Crystal & Theory & Remark & log10(k∞/s⁻¹) at 200 °C & log10(k∞/s⁻¹) at 300 °C & log10(k∞/s⁻¹) at 400 °C \\
\hline
gas-phase reaction InH2(OiPr) → InH3 + Me2CO & transition-state theory on PBE0-D3(BJ) & not checked against measurements & 2.4 & 4.3 & 5.6 \\
the gas-phase reaction Mo(NEtMe)5 → Mo(NHMe)(NEtMe)4 + C2H4 & transition-state theory on r2SCAN-D4//PBE0-D3(BJ) & not checked against measurements & -14.8 & -10.0 & -6.6 \\
the gas-phase reaction GaH2Me → GaH + CH4 & transition-state theory on ωB97M-V//PBE0-D3(BJ) & not checked against measurements & -16.3 & -10.9 & -7.2 \\
the gas-phase reaction Ga(nPr)Cl2 → GaHCl2 + propene & transition-state theory on ωB97M(2)//PBE0-D3(BJ) & not checked against measurements & -7.5 & -3.9 & -1.4 \\
gas-phase reaction TiCl3(NMe2) → TiHCl3 + MeN=CH2 & transition-state theory on ωB97M-V//PBE0-D3(BJ) & not checked against measurements; the saddle lies below the separated products & -10.3 & -6.2 & -3.3 \\
gas-phase reaction InMe2(NHtBu) → InMe2(NH2) + Me2C=CH2 & transition-state theory on r2SCAN-D4//PBE0-D3(BJ) & not checked against measurements & -15.3 & -10.3 & -6.8 \\
gas-phase reaction Nb(OiPr)5 → Nb(OH)(OiPr)4 + propene & transition-state theory on ωB97M(2)//PBE0-D3(BJ) & not checked against measurements & -11.8 & -7.4 & -4.3 \\
gas-phase reaction MoHCl3(PMe3)2 → MoCl2(PMe3)2 + HCl & transition-state theory on PBE0-D3(BJ) & not checked against measurements; the products need a change of spin & -6.5 & -3.0 & -0.5 \\
gas-phase reaction V(NMe2)4 → VH(NMe2)3 + MeN=CH2 & transition-state theory on ωB97M-V//PBE0-D3(BJ) & not checked against measurements & -9.3 & -5.3 & -2.4 \\
gas-phase reaction Y(nPr)3 → YH(nPr)2 + propene & transition-state theory on r2SCAN-D4//PBE0-D3(BJ) & not checked against measurements; the saddle lies below the separated products & 6.6 & 7.8 & 8.7 \\
the gas-phase reaction Si(OMe)3(O2CH) → SiH(OMe)3 + CO2 & transition-state theory on r2SCAN-D4//PBE0-D3(BJ) & not checked against measurements & -10.4 & -6.3 & -3.4 \\
the gas-phase reaction BCl2(OEt) → BHCl2 + MeCHO & transition-state theory on ωB97M-V//PBE0-D3(BJ) & not checked against measurements & -13.1 & -8.4 & -5.2 \\
gas-phase reaction BiH2(SH) → BiH + H2S & transition-state theory on CCSD(T)//PBE0-D3(BJ) & not checked against measurements; the products need a change of spin & -0.4 & 2.0 & 3.7 \\
gas-phase reaction BH2(NMe2) → BH + HNMe2 & transition-state theory on r2SCAN-D4//PBE0-D3(BJ) & not checked against measurements; the saddle lies below the separated products; the program warned about an electronic state & -40.7 & -30.5 & -23.3 \\
the gas-phase reaction ZnH(OEt) → Zn + EtOH & transition-state theory on r2SCAN-D4//PBE0-D3(BJ) & not checked against measurements & -13.8 & -9.0 & -5.6 \\
gas-phase reaction ZnCl(OEt) → ZnCl(OH) + C2H4 & transition-state theory on CCSD(T)//PBE0-D3(BJ) & not checked against measurements & -15.0 & -10.0 & -6.5 \\
gas-phase reaction GaH2(NiPr2) → GaH2(NHiPr) + propene & transition-state theory on ωB97M(2)//PBE0-D3(BJ) & not checked against measurements & -19.1 & -13.4 & -9.3 \\
gas-phase reaction Ge(NMe2)2 → GeH(NMe2) + MeN=CH2 & transition-state theory on r2SCAN-D4//PBE0-D3(BJ) & not checked against measurements; the saddle lies below the separated products & -2.3 & 0.5 & 2.5 \\
gas-phase reaction GeMe3(OiPr) → GeHMe3 + Me2CO & transition-state theory on ωB97M(2)//PBE0-D3(BJ) & not checked against measurements & -15.5 & -10.6 & -7.0 \\
the gas-phase reaction Lu(OEt)3 → LuH(OEt)2 + MeCHO & transition-state theory on CCSD(T)//PBE0-D3(BJ) & not checked against measurements; the saddle lies below the separated products & -7.1 & -2.6 & 0.6 \\
gas-phase reaction Be(OMe)2 → BeH(OMe) + HCHO & transition-state theory on PBE0-D3(BJ) & not checked against measurements; the saddle lies below the separated products & -12.9 & -8.4 & -5.2 \\
gas-phase reaction Al(OiPr)3 → Al(OH)(OiPr)2 + propene & transition-state theory on PBE0-D3(BJ) & not checked against measurements & -13.9 & -9.0 & -5.4 \\
gas-phase reaction HfEt(NMe2)3 → HfH(NMe2)3 + C2H4 & transition-state theory on ωB97M-V//PBE0-D3(BJ) & not checked against measurements & -3.9 & -1.0 & 1.1 \\
gas-phase reaction Ti(NMe2)3(NEt2) → TiH(NMe2)3 + EtN=CHMe & transition-state theory on CCSD(T)//PBE0-D3(BJ) & not checked against measurements & -7.3 & -3.8 & -1.3 \\